Computed values

[r2SCAN meta-GGA] ThFe2Ge2 (space group I4/mmm): formation energy = -0.42 eV/atom
[r2SCAN+U shifted to the HSE06 gap] Fe2TiV3(PO4)6 (space group P1, No. 1): refractive index at long wavelengths = 1.91, electronic permittivity = 3.66, refractive index at 589 nm = 1.58, birefringence at long wavelengths = 0.172, birefringence at 589 nm = 0.455, onset of direct absorption at 1 per μm = 1.55 eV